Calculated properties

[r2SCAN molecular dynamics] bare a-HfO2 modified by 2:1 F-for-O replacement (7.5/nm²), recoil ejection of HfF5 from the surface, collective kick of the HfF5 unit (shared ligands in) along the surface normal, outward, 2 Hf–F and 4 F–Hf bonds to the surface, Hf at −1.82 Å relative to the highest atom, 1.19 nm² cell, 0 K (remark: not checked against measurements; a learned potential made the glass): outward kinetic energy left to the HfF5 once it has escaped (estimated after a recoil of 16.67 eV) = 0.36 eV, outward kinetic energy left to the HfF5 once it has escaped (estimated after a recoil of 20.61 eV) = 5.83 eV